Simulation summary

| Formula | Symmetry | Case | Method | Remark | Result |
|---|---|---|---|---|---|
| trigonal HgMo<sub>2</sub>Te<sub>4</sub> | P-3m1, no. 164 | - | hybrid DFT (HSE06) | - | calculated least direct gap 1.26 eV; calculated band gap with spin-orbit coupling 1.05 eV |
| tetragonal Ta<sub>2</sub>W<sub>2</sub>As | P4/nmm, no. 129 | - | DFT (r2SCAN) | - | formation energy -0.24 eV per atom |
| tetragonal CaCoGe | P4/nmm, no. 129 | no spin | DFT (r2SCAN) | - | density 5.09 g/cm³; cohesive energy 3.96 eV/atom; states at Fermi level 0.613 per eV per atom |
| monoclinic Ga<sub>2</sub>Se<sub>5</sub> | C2/m, no. 12 | - | hybrid DFT (HSE06) | - | calculated band gap 1.74 eV |
| monoclinic PbB<sub>2</sub>O<sub>4</sub> | P2/c, no. 13 | - | hybrid DFT (HSE06) | - | calculated least direct gap 5.02 eV; calculated band gap with spin-orbit coupling 4.42 eV |
| trigonal NaTa<sub>3</sub>N<sub>4</sub> | P-3m1, no. 164 | - | r2SCAN+rVV10 | - | shear modulus 123 GPa; Young's modulus 309 GPa |
| trigonal Na<sub>3</sub>AgY<sub>4</sub>CdF<sub>18</sub> | P3, no. 143 | - | hybrid DFT (HSE06) | - | calculated band gap 5.69 eV |
| wolframite-type ZnWO<sub>4</sub> | - | - | r2SCAN+rVV10 | - | shear modulus 60 GPa; Young's modulus 161 GPa |
| monoclinic Mg<sub>4</sub>Zn<sub>3</sub>O<sub>7</sub> | C2/m, no. 12 | H interstitial defect (H<sub>i</sub>) | the study of a defect (r2SCAN, against HSE06's band edges) | - | defect's formation energy in mid-gap, under the growth that favours it 1.65 eV |
| G-phase Zr<sub>6</sub>Pd<sub>16</sub>Si<sub>7</sub>(511) surface | - | - | DFT (r2SCAN) | - | surface energy 1.75 J/m² |
| orthorhombic ZnGeN<sub>2</sub> | Pna2<sub>1</sub>, no. 33 | - | derived from a search for surface states (r2SCAN) | may differ on a face or cut of like energy | share of the crystal's semilocal gap that the face keeps 90 % |
| Ti21W2O48 | Pmm2 | - | r2SCAN+U | - | shear modulus 104 GPa; Young's modulus 267 GPa |
| trigonal NiVTcO<sub>7</sub> | P-3, no. 147 | - | r2SCAN+U+rVV10 | - | largest atomic moment 1.68 μB; magnetisation 0.00 T; lead of parallel spins over the best other order -1 meV per magnetic atom |
| double perovskite Ba<sub>2</sub>ZnMoO<sub>6</sub> | - | - | DFT (r2SCAN) | - | shear modulus 63 GPa; Young's modulus 165 GPa |
| LiCa6Co(SeO3)8 | I-4 | gap: HSE06, wavelength: 589, thickness: 500 | r2SCAN+U with independent particles and HSE06's gap, at long wavelengths | - | long-wave refractive index by independent particles 1.77; long-wave birefringence by independent particles 0.013 |
| trigonal ScHf<sub>2</sub>Ti<sub>6</sub>N<sub>9</sub>(11-22) surface | P-31m, no. 162 | - | DFT (r2SCAN) | - | work function 2.42 eV |